DFT results

crystal & system & theory & remark & log10 of the rate constant in cm³ molecule⁻¹ s⁻¹ (100 °C, high-pressure limit) & log10 of the rate constant in cm³ molecule⁻¹ s⁻¹ (200 °C, high-pressure limit) & log10 of the rate constant in cm³ molecule⁻¹ s⁻¹ (300 °C, high-pressure limit) & log10 of the rate constant in cm³ molecule⁻¹ s⁻¹ (400 °C, high-pressure limit) \\
\hline
gas-phase reaction HCl + cyclo[OSiH2OSiH2] → HOSiH2OSiH2Cl & second reactant: a molecular model of a siloxane ring of two Si; surface modeled: silica & transition-state theory with Eckart tunneling on PW6B95-D3(BJ)//ωB97X-D3(BJ) & not checked against measurements; part of the path wasn't followed, so the barrier may be higher & -17.9 & -16.7 & -16.0 & -15.4 \\
gas-phase oxidative addition Ru(dmbd)(CO)2 + H2 → RuH2(dmbd)(CO)2 & dmbd: 2,3-dimethylbutadiene & transition-state theory with Eckart tunneling on ωB97M-V//ωB97X-D3(BJ) & this method missed its lab check on rates; in ωB97M-V at 300 °C it's limited by collisions, so only an upper bound; a lower saddle may exist; overstated, as the saddle lies below the reactants; may be far slower at low pressure & -8.8 & -8.8 & -8.9 & -9.1 \\
gas-phase protolysis MoH2Cp2 + N2H4 → MoH2(NH2NH)Cp + CpH & - & transition-state theory with Eckart tunneling on r2SCAN-D4//ωB97X-D3(BJ) & the same calculation in ωB97M-V missed its lab check on rates & -33.4 & -29.4 & -26.7 & -24.8 \\
gas-phase abstraction Al(CH3CH(CH3)O)(CH3)2 + OH → Al(CH3CH(CH3)O)(CH2)(CH3) + H2O & - & transition-state theory with Eckart tunneling on r2SCAN-D4//ωB97X-D3(BJ) & in ωB97M-V at 300 °C it's limited by collisions, so only an upper bound; overstated, as the saddle lies below the reactants; the pair may be trapped as a complex & -9.2 & -9.2 & -9.1 & -9.1 \\
gas-phase silylation reaction Al(C$_2$H$_5$)$_3$ + SiH$_4$ → Al(C$_2$H$_5$)$_2$(SiH$_3$) + C$_2$H$_6$ & - & transition-state theory with Eckart tunneling on ωB97M-V//ωB97X-D3(BJ) & not checked against measurements & -30.0 & -26.5 & -24.1 & -22.4 \\
metathesis reaction NbBr$_5$ + SiH$_2$Cl$_2$ → NbBr$_4$Cl + SiH$_2$BrCl in the gas phase & - & transition-state theory with Eckart tunneling on PBE0-D3(BJ)//ωB97X-D3(BJ) & not checked against measurements & -24.5 & -22.5 & -21.2 & -20.3 \\
gas-phase reaction MoOCl4 + HOSiH2OSiH2OH → Mo(OSiH2OSiH2OH)(OH)Cl4 & second reactant: a molecular model of a pair of neighbouring silanols; surface modeled: silica & transition-state theory with Eckart tunneling on ωB97M-V//ωB97X-D3(BJ) (ωB97X-V for some structures) & not checked against measurements; a proton relay through the neighboring OH wasn't searched, and can be far lower & -29.6 & -26.8 & -24.9 & -23.5 \\
gas-phase reaction MoOF4 + Si(NH2)4 → Mo(NHSi(NH2)3)(OH)F4 & second reactant: a molecular model of an amino group; surface modeled: silicon nitride & transition-state theory with Eckart tunneling on PW6B95-D3(BJ)//ωB97X-D3(BJ) & not checked against measurements; another of the model's groups binds in the highest saddle, which may lie too low; part of the path wasn't followed, so the barrier may be higher & -27.0 & -24.7 & -23.2 & -22.1 \\